DFT results

Na2BiNbO6 (R3) was studied in PBE, where its orientationally averaged effective hole mass (harmonic average) equals 4.311 m₀. A nanosheet of PbHgSe2 (+1.5% equibiaxial in-plane strain) was studied in r²SCAN (remark: doubtful), where its computed VBM–CBM gap equals 0.41 eV.